{"compound": "Ni₇Zn₅C₃", "space_group": "Pmma, orthorhombic", "method": "PBE", "maximum spin magnetic moment on a single atom [Bohr magnetons]": 0.000}
{"compound": "MnNbO₂S₂", "space_group": "Pm, monoclinic", "system": "at a pressure of 8 GPa", "method": "SevenNet-0 (machine-learned potential)", "remark": "doubtful: it relaxed to a cell whose proportions differ from the given one's by over 8%", "V/N [Å3/atom]": 14}